DFT results

With GLLB-SC, we obtain for Ba₃SSe₂ [P-3m1] a directionally averaged hole effective mass (harmonic mean) of 0.627 m₀. With r2SCAN, we obtain for YGe2NbO8 [I-4] a directionally averaged hole effective mass (harmonic mean) of 1.634 m₀. Calculations on Sr₂MgBi₂ [Cmc2₁] with EV93 yield a directionally averaged hole effective mass (harmonic mean) of 0.496 m₀. With PBEsol, we obtain for K₂LiIrBr₆ [P-3m1] a directionally averaged hole effective mass (harmonic mean) of 1.952 m₀, an elastic stiffness constant C11 of 27.35 GPa, an elastic stiffness constant C12 of 9.43 GPa, an elastic stiffness constant C13 of 3.94 GPa and an elastic stiffness constant C33 of 21.31 GPa. With BEEF-vdW, we obtain for Al₅Sb₃As₂ [Cm] a directionally averaged hole effective mass (harmonic mean) of 0.193 m₀. With optB88-vdW, we obtain for K2LiP [R3m] (remark: doubtful: it relaxed to a cell whose proportions differ from the given one's by over 8%) a directionally averaged hole effective mass (harmonic mean) of 0.499 m₀, a G_VRH of 9.98 GPa, a Young's modulus (Voigt–Reuss–Hill average) of 24.52 GPa, an elastic stiffness constant C11 of 43.38 GPa and an elastic stiffness constant C12 of 15.25 GPa. With r²SCAN+D3(BJ), we obtain for Be₄Te₃S [Pm] a directionally averaged hole effective mass (harmonic mean) of 0.347 m₀, a largest normal-mode wavenumber at the simulation cell's Brillouin-zone center of 572.9 1/cm and a formation energy referenced to the R-3m phases of BeTe and BeS of 47.97 meV per atom. With r²SCAN+D3(BJ)-ATM, we obtain for Cd₃Zn₃S₂Se₄ [P3m1] a directionally averaged hole effective mass (harmonic mean) of 0.373 m₀. Calculations on zirconium germanate (ZrGeO₄) [Cmmm] with mTASK yield a directionally averaged hole effective mass (harmonic mean) of 1.716 m₀. Calculations on YInSe₃ [P3m1] with LDA yield a directionally averaged hole effective mass (harmonic mean) of 0.470 m₀. With r²SCAN+rVV10, we obtain for Pb₃Zn₂Te₅ [I-4m2] a directionally averaged hole effective mass (harmonic mean) of 0.398 m₀. Calculations on Rb₂Ag₂TiSe₄ [C222] with r2SCAN yield a directionally averaged hole effective mass (harmonic mean) of 0.728 m₀. With BLYP, we obtain for Na₂In₃BrCl₄ [C2/m] (remark: doubtful) a directionally averaged hole effective mass (harmonic mean) of 1.582 m₀. With rVV10, we obtain for CaMgBiCl [R-3m] a directionally averaged hole effective mass (harmonic mean) of 0.271 m₀, a G_VRH of 19.68 GPa, a Young's modulus (Voigt–Reuss–Hill average) of 50.31 GPa, an elastic stiffness constant C11 of 60.67 GPa and an elastic stiffness constant C12 of 27.91 GPa. With PBEsol, we obtain for CaZn₂PCl₃ [Pm] (remark: doubtful) a directionally averaged hole effective mass (harmonic mean) of 0.377 m₀. Calculations on MgInAlSe₄ [I-4] with BLYP yield a directionally averaged hole effective mass (harmonic mean) of 1.637 m₀. Calculations on Zn₈SeTe₇ [P-4m2] with TASK yield a directionally averaged hole effective mass (harmonic mean) of 0.270 m₀. Calculations on Sc₂AlN₃ [Pmmm] with HLE17 yield a directionally averaged hole effective mass (harmonic mean) of 0.381 m₀. Calculations on CsTlCuAgBr3Cl [P1] with SOGGA yield a directionally averaged hole effective mass (harmonic mean) of 1.616 m₀. With PBEsol+U+SOC, we obtain for CrAlF₆ [R-3] a directionally averaged hole effective mass (harmonic mean) of 3.413 m₀, a maximum local spin moment of 2.931 μ_B and a magnitude of the largest atomic orbital magnetic moment of 0.046 μ_B. With mTASK, we obtain for Mg5S4Se [R3m] a directionally averaged hole effective mass (harmonic mean) of 0.856 m₀. Calculations on ZnTl₂Se₄ [I-42m] with MGGAC yield a directionally averaged hole effective mass (harmonic mean) of 0.283 m₀. With r²SCAN+D3(BJ), we obtain for SnPtS₃Se [Cm] a directionally averaged hole effective mass (harmonic mean) of 0.455 m₀. Calculations on K₃LiO₂ [Ibam] with PBEsol (remark: doubtful) yield a directionally averaged hole effective mass (harmonic mean) of 3.997 m₀.